## V_O–F complex near the a-HfO2/a-Al2O3 interface, a-Al2O3 side of interface 1, d = 0.9 Å
r2SCAN results
remark: one site in one model; shallow levels aren't counted
stable charge state across the a-HfO2 band gap: 1 e

## complex of an O vacancy and 2 substitutional Al (replacing 2 neighboring Hf) close to the amorphous HfO2/amorphous SiO2 interface, a-HfO2 side of interface 1, d = 1.2 Å
r2SCAN results
remark: one site in one model; shallow levels aren't counted; includes a wider rearrangement of the stack
stable charge state across the a-HfO2 band gap: 0.00 e